First-principles data

r2SCAN+rVV10 gives the reaction B-C + CH3OH → B-OCH3 + H-C of one molecule with one B-C bond in SiBCN (amorphous, 8 at% H, model formula Si$_{28}$B$_{24}$N$_{54}$C$_8$H$_{10}$) (at one 1.53 Å bond picked for a low transition state, with the attacked B bonded to 2 N and 1 C, and the leaving C to 2 B and 2 Si at angles of 86°, 113° and 129° to the bond, in the product) (remark: the glass is a bond-switching model) a d(B–C) between the attacked and leaving atoms of 2.80 Å, a B···O separation of the attacked centre and the guest molecule's O of 1.37 Å, an O(molecule)–H(transferred) distance of 2.91 Å and a distance between the leaving-group carbon and the transferring hydrogen of 1.09 Å.